AlPdSc [Pnma, no. 62] by r2SCAN meta-GGA → Vzz at the Sc nucleus 2.01 ×10²¹ V/m², ηQ(Sc) 0.29, abs(CQ) for Sc 10.7 MHz, highest-frequency Sc NQR line 2.27 MHz, Vzz at the Pd nucleus 12.9 ×10²¹ V/m², ηQ(Pd) 0.65
AlRuSc2 [P4/mmm, no. 123] by r2SCAN meta-GGA → Vzz at the Sc nucleus 0.40 ×10²¹ V/m², ηQ(Sc) 0.00, abs(CQ) for Sc 2.12 MHz, highest-frequency Sc NQR line 0.455 MHz, Vzz at the Ru nucleus 4.06 ×10²¹ V/m², ηQ(Ru) 0.00
CuC4NH3I [P-1, no. 2] by r²SCAN+rVV10 → Vzz at the Cu nucleus -5.54 ×10²¹ V/m², ηQ(Cu) 0.12, abs(CQ) for Cu 29.5 MHz, highest-frequency Cu NQR line 14.8 MHz, Vzz at the N nucleus -6.26 ×10²¹ V/m², ηQ(N) 0.04
ReMgSr2N4 [P21/m, no. 11] by r2SCAN meta-GGA → Vzz at the Mg nucleus 0.47 ×10²¹ V/m², ηQ(Mg) 0.34, abs(CQ) for Mg 2.27 MHz, highest-frequency Mg NQR line 0.667 MHz, Vzz at the Re nucleus -14.5 ×10²¹ V/m², ηQ(Re) 0.85
SnRb2TeS2 [C2/m, no. 12] by r²SCAN+rVV10 → Vzz at the Sn nucleus -14.3 ×10²¹ V/m², ηQ(Sn) 0.76, Vzz at the Te nucleus 65.4 ×10²¹ V/m², ηQ(Te) 0.04
Ga3YCa [Cmcm, no. 63] by r2SCAN meta-GGA → Vzz at the Ca nucleus 0.63 ×10²¹ V/m², ηQ(Ca) 0.79, abs(CQ) for Ca 0.619 MHz, highest-frequency Ca NQR line 0.124 MHz, Vzz at the Y nucleus 1.27 ×10²¹ V/m², ηQ(Y) 0.74
Tl18MgNa14K6 [Pm-3, no. 200] by r2SCAN meta-GGA → Vzz at the K nucleus -1.92 ×10²¹ V/m², ηQ(K) 0.21, abs(CQ) for K 2.79 MHz, highest-frequency K NQR line 1.41 MHz, Vzz at the Mg nucleus 0.00 ×10²¹ V/m²
AlGaZn2Ba [I4mm, no. 107] by r2SCAN meta-GGA → Vzz at the Al nucleus 0.59 ×10²¹ V/m², ηQ(Al) 0.00, abs(CQ) for Al 2.10 MHz, highest-frequency Al NQR line 0.629 MHz
C5H6O2S3Se [P21/c] by r²SCAN+rVV10 → Vzz at the Se nucleus 45.4 ×10²¹ V/m², ηQ(Se) 0.99
CuRh2Sr [R3m, no. 160] by r2SCAN meta-GGA → Vzz at the Sr nucleus -8.90 ×10²¹ V/m², ηQ(Sr) 0.00, abs(CQ) for Sr 65.6 MHz, highest-frequency Sr NQR line 10.9 MHz, Vzz at the Cu nucleus 4.43 ×10²¹ V/m², ηQ(Cu) 0.00
SrRhCuSi2 [I-4m2] by r2SCAN meta-GGA → Vzz at the Cu nucleus 1.49 ×10²¹ V/m², ηQ(Cu) 0.00, abs(CQ) for Cu 7.92 MHz, highest-frequency Cu NQR line 3.96 MHz, Vzz at the Si nucleus 2.61 ×10²¹ V/m², ηQ(Si) 0.84
Zn9CuMn2 [P-1, no. 2] by r2SCAN meta-GGA → Vzz at the Mn nucleus -2.05 ×10²¹ V/m², ηQ(Mn) 0.35, abs(CQ) for Mn 16.3 MHz, highest-frequency Mn NQR line 4.79 MHz, Vzz at the Cu nucleus -2.28 ×10²¹ V/m², ηQ(Cu) 0.29
NaNb4P6O24 [R-3, no. 148] by r2SCAN meta-GGA → Vzz at the Na nucleus -0.80 ×10²¹ V/m², ηQ(Na) 0.07, abs(CQ) for Na 2.02 MHz, highest-frequency Na NQR line 1.01 MHz, Vzz at the P nucleus 1.25 ×10²¹ V/m², ηQ(P) 0.20
KHfCO7P [P21, no. 4] by r2SCAN meta-GGA → Vzz at the K nucleus 2.33 ×10²¹ V/m², ηQ(K) 0.87, abs(CQ) for K 3.40 MHz, highest-frequency K NQR line 1.90 MHz, Vzz at the Hf nucleus 11.6 ×10²¹ V/m², ηQ(Hf) 0.77
Sr3Rh2P [R-3c] by r2SCAN meta-GGA → Vzz at the Sr nucleus 8.12 ×10²¹ V/m², ηQ(Sr) 0.12, abs(CQ) for Sr 59.9 MHz, highest-frequency Sr NQR line 9.97 MHz, Vzz at the Rh nucleus -8.88 ×10²¹ V/m², ηQ(Rh) 0.00
TcAgLi2Cl8 [C2/m, no. 12] by r2SCAN meta-GGA → Vzz at the Li nucleus 0.084 ×10²¹ V/m², ηQ(Li) 0.13, abs(CQ) for Li 0.081 MHz, highest-frequency Li NQR line 0.041 MHz, Vzz at the Ag nucleus -5.12 ×10²¹ V/m², ηQ(Ag) 0.38
Ga2Au2Ca [I4/mmm, no. 139] by r2SCAN meta-GGA → Vzz at the Ca nucleus 2.31 ×10²¹ V/m², ηQ(Ca) 0.00, abs(CQ) for Ca 2.27 MHz, highest-frequency Ca NQR line 0.487 MHz, Vzz at the Ga nucleus -2.68 ×10²¹ V/m², ηQ(Ga) 0.00
Eu2CaAsBr3 [P4/mmm, no. 123] by r²SCAN+rVV10 → Vzz at the Ca nucleus -4.18 ×10²¹ V/m², ηQ(Ca) 0.00, abs(CQ) for Ca 4.12 MHz, highest-frequency Ca NQR line 0.883 MHz, Vzz at the Eu nucleus -17.5 ×10²¹ V/m², ηQ(Eu) 0.08
BaYbCdSbP [Cmc21] by r²SCAN+rVV10 → Vzz at the Sb nucleus -17.4 ×10²¹ V/m², ηQ(Sb) 0.13, abs(CQ) for Sb 229 MHz, highest-frequency Sb NQR line 68.3 MHz, Vzz at the P nucleus 5.19 ×10²¹ V/m², ηQ(P) 0.17
Na6PbI8 [Fm-3m] by r²SCAN+rVV10 → Vzz at the Na nucleus 0.031 ×10²¹ V/m², ηQ(Na) 0.68, abs(CQ) for Na 0.079 MHz, highest-frequency Na NQR line 0.042 MHz, Vzz at the Pb nucleus 0.00 ×10²¹ V/m²
C15H26Br2N2Zn [P1, no. 1] by r²SCAN+rVV10 → Vzz at the Zn nucleus -3.45 ×10²¹ V/m², ηQ(Zn) 0.75, abs(CQ) for Zn 10.2 MHz, highest-frequency Zn NQR line 2.81 MHz
Ru2ZrY [P4/mmm, no. 123] by r2SCAN meta-GGA → Vzz at the Y nucleus -2.49 ×10²¹ V/m², ηQ(Y) 0.00, Vzz at the Zr nucleus 1.74 ×10²¹ V/m², ηQ(Zr) 0.00, abs(CQ) for Zr 7.42 MHz, highest-frequency Zr NQR line 2.22 MHz
RbK2PdF6 [P21/c] by r2SCAN meta-GGA → Vzz at the Rb nucleus 2.73 ×10²¹ V/m², ηQ(Rb) 0.89, abs(CQ) for Rb 8.81 MHz, highest-frequency Rb NQR line 4.95 MHz, Vzz at the K nucleus 2.17 ×10²¹ V/m², ηQ(K) 0.57
IrInCu2O6 [C2/c, no. 15] by r²SCAN+U → Vzz at the Cu nucleus -9.67 ×10²¹ V/m², ηQ(Cu) 0.86, abs(CQ) for Cu 51.4 MHz, highest-frequency Cu NQR line 28.7 MHz, Vzz at the In nucleus 9.88 ×10²¹ V/m², ηQ(In) 0.21